amorphous In-Ga-Zn oxide (In:Ga:Zn = 1:1:4), O atom (bonded to 1 Ga and 3 Zn; 2.85 Å from the defect) at an O vacancy with one H 3.4 Å away (charge -1; as H on metal; the missing O was bonded to 1 Ga and 2 Zn; the metals nearest to the vacant site are Zn at 1.6 Å, Zn at 1.7 Å, Zn at 2.1 Å, Zn at 2.2 Å and Zn at 3.3 Å); HSE06 on r2SCAN geometries (remark: such values missed their lab check; a learned potential made the glass; it may ionize in a larger cell; metals trap two of the electrons, and in HSE06 such forms are almost never as stable as charge +1; includes a lasting rearrangement of the glass); ¹⁷O C_Q 2.43 MHz
Sr-substituted polar orthorhombic ZrO₂ with Sr on 6.25% of cation sites and 3.12% of the O sites vacant to compensate it, (001) film at 0% biaxial strain, one quasi-random Zr30Sr2O62 cell, uniform polarization reversal with oxygen crossing the cation planes, through Pbcm; DFT-r2SCAN (remark: not checked against measurements); ferroelectric switching energy barrier 129.7 meV per formula unit; energy of the switched state relative to the initial state, with the dopant sites unchanged 0.1 meV per formula unit; Ps = ΔP/2 along the c axis 63.5 μC cm⁻²
4H-SiC (P63mc), S on C's site next to a vacancy of Si, 4H polytype, charge +1, spin 3/2, on the hexagonal site of Si and the quasi-cubic site of C, about Cs symmetry; PBEsol on HSE06 geometries (remark: a state with opposed spins is lower; the ground state is unsure); total spin population on the C atoms 2.63 electrons; total spin population on the S atoms 0.12 electrons; total spin population on the Si atoms 0.25 electrons
clean Ge(111)-(2×2) with adatoms, reaction Si2Cl6(g) → SiCl3* + SiCl3* (dissociative adsorption; SiCl3 goes to the Ge rest atom and SiCl3 to the Ge adatom) at an adatom and the nearest rest atom (bare Ge and bare Ge), 1.66 nm² cell; r2SCAN+rVV10; zero-point energy correction to the adsorption energy before reaction 0.01 eV; ZPE correction to the reaction energy, separated reactants → product 0.03 eV
uncovered (110) face of tungsten, C atom (in C8H10O2Ru; bonded to O and Ru, and to 3 W of the surface; one of 2 alike) of the adsorbed product of the step Ru(dmbd)(CO)3 → Ru(dmbd)(CO)2* + CO* (dmbd = 2,3-dimethylbutadiene), coverage 0.88 per nm²; r2SCAN ΔSCF on r2SCAN+rVV10 geometries (remark: not checked against measurements; the product may have lower forms); C 1s CLS with the bare-surface work function added, vs. gaseous Ru(dmbd)(CO)₃ (C site bonded to O and Ru) -3.73 eV; initial-state part of the C 1s shift (relative to C bonded to O and Ru in gaseous Ru(dmbd)(CO)3, after adding the adsorbate-free surface's work function) -0.23 eV; final-state (screening) part of the C 1s shift (relative to C bonded to O and Ru in gaseous Ru(dmbd)(CO)3, after adding the adsorbate-free surface's work function) -3.50 eV
NiSi (Pnma, orthorhombic), Hf in solid solution, rich limits set by the pure elements or spontaneous vacancies, ignoring other compounds; RPBE on r2SCAN geometries (remark: the same calculation in r2SCAN missed its lab check; this route is in doubt); equilibrium activation energy Q for diffusion via Ni vacancies in the Ni-rich limit, measured from its lowest-energy site 5.44 eV; equilibrium Ea for Ni-vacancy-assisted diffusion from the ground-state site, Si-rich 2.67 eV
amorphous Al₂O₃ on cubic bixbyite In₂O₃(001), Al atom (bonded to 1 F at 1.73 Å and 4 O at 1.80 to 1.96 Å; bonded to the added F; 1.7 Å into the amorphous Al2O3 from the interface) at an O vacancy with added F (charge +1; 1.4 Å into the amorphous Al2O3 from the interface) in a stack; DFT-HSE06 (remark: one small model of the interface); ground-state intrinsic atomic orbital (IAO) charge on the aluminum atom 1.36 e
wurtzite-type ZnO with cobalt substituted on 8.33% of the cation sites, stress-free, one quasi-random Zn44Co4O48 cell; r2SCAN+rVV10; effective coordination of Zn atoms 4.0; mean Zn bond length 1.966 angstrom; effective coordination of Co atoms 4.0; mean Co bond length 1.970 angstrom; effective coordination of O atoms 4.0; mean O bond length 1.967 angstrom
BN (F4̄3m, cubic), Fe atom occupying a B lattice site, charge -1, spin 2, about D2d symmetry, nucleus: B with 4 N at 1.51 to 1.59 Å, 2.59 Å from the atom with the most spin, mean of 4 alike; r2SCAN on HSE06 geometries (remark: in a test radical the isotropic part was over 25% off the all-electron value); isotropic hyperfine parameter a for ¹¹B 2.76 MHz; axial part b of the boron-11 hyperfine tensor (where A∥ = a + 2b) 1.24 MHz
a-Ga-Zn-O (cation ratio Ga:Zn = 1:1), O atom (bonded to 2 Ga and 2 Zn; 3.29 Å from the defect) at an O vacancy (charge 0; the missing O was bonded to 2 Ga and 1 Zn; nearest metals Ga at 1.4 Å, Zn at 1.8 Å, Ga at 2.0 Å, Zn at 3.1 Å and Zn at 3.2 Å); DFT-r2SCAN (remark: such values missed their lab check; a learned potential made the glass); ¹⁷O C_Q 2.54 MHz; asymmetry parameter of the nuclear quadrupole interaction 0.63
an O vacancy with added NH near the interface of amorphous HfO2 on amorphous In2O3, 1.0 Å into the amorphous HfO2 from interface 1; HISS (remark: one site in one model; shallow levels aren't counted; the passivant doesn't stay bonded at the defect; the defect moves or rebonds away from this site; a nearby site is lower; a lower state of another sort isn't counted; includes a wider rearrangement of the stack; a more oxidized form may be more stable; its depth differs with its charge); lowest-formation-energy charge state with the Fermi level at the valence band edge of amorphous In₂O₃ 6 e
GaAs, N atom occupying an As lattice site complexed with the H interstitial, net spin 1 μB at charge 0 and 0 μB at charge -1, in a metastable form at charge 0; HISS (remark: from an extrapolated curve; such values missed their lab check); Franck–Condon shift dFC in charge state 0, from the geometry of charge state -1 1.06 eV
V_O near the SiO₂/Si₀.₇₅Ge₀.₂₅(110) interface, Si₀.₇₅Ge₀.₂₅ strained to Si, 2.6 Å into the amorphous SiO2 from interface 2, at a site bonded to 2 Si, Fermi level at the VBM of Si0.75Ge0.25, against O2 molecules; DFT-r2SCAN (remark: one site in one model; its rebonding leaves an atom further out short of a bond; not checked against measurements); ΔEf, charge state +2 6.79 eV
gaseous Ga(GeH3)Cl2, name: dichloro(germyl)gallium; G0W0@ωB97X-D3(BJ)//ωB97X-D3(BJ); IE of occupied level 1, numbered from the top with degenerate levels merged 10.6 eV
TaC (Fm3̄m, cubic), free-standing (111) slab, 1.93 nm thick,, 15 atomic layers, both faces Ta-terminated, 300 K, current along [1-21]; DFT-r2SCAN (remark: not checked against measurements); ballistic electrical conductance per unit transverse length 12.6 G₀/nm; ballistic conductance per unit area 0.505 ×10¹⁵ S/m²; ballistic G/A as a fraction of the bulk value 0.456; electrical conductivity normalized to the bulk value for the same constant relaxation time 0.251
Hf-substituted wurtzite AlN (cation-site fraction 6.25%) with compensating cation vacancies (cation-site fraction 2.08%), (0001) film at 0% biaxial strain, one quasi-random Al44Hf3N48 cell, uniform polarization reversal through the layered hexagonal structure; r2SCAN+rVV10 (remark: this method missed its lab check; real films switch at far lower fields); Ec,int from the path's maximum slope, forward direction 29.7 MV/cm; Ec,int from the path's maximum slope, backward direction 29.7 MV/cm